gaseous PbCl, name: lead monochloride
functional: binary-encounter-Bethe (BEB) theory on G0W0 levels//ωB97X-D3(BJ)
remark: not checked against measurements; too low, as an outer core shell is left out
total electron-impact ionization cross section at 8 eV: 0.292 Å²
total electron-impact ionization cross section at 10 eV: 0.843 Å²
total electron-impact ionization cross section at 12 eV: 1.63 Å²
total electron-impact ionization cross section at 15 eV: 3.24 Å²
total electron-impact ionization cross section at 20 eV: 5.36 Å²
total electron-impact ionization cross section at 30 eV: 7.66 Å²

gaseous Sb(vinyl)2, name: divinylantimony
functional: binary-encounter-Bethe (BEB) theory on G0W0 levels//ωB97X-D3(BJ)
remark: not checked against measurements
total electron-impact ionization cross section at 8 eV: 0.133 Å²
total electron-impact ionization cross section at 10 eV: 0.634 Å²
total electron-impact ionization cross section at 12 eV: 1.88 Å²
total electron-impact ionization cross section at 15 eV: 4.01 Å²
total electron-impact ionization cross section at 20 eV: 7.55 Å²
total electron-impact ionization cross section at 30 eV: 12.3 Å²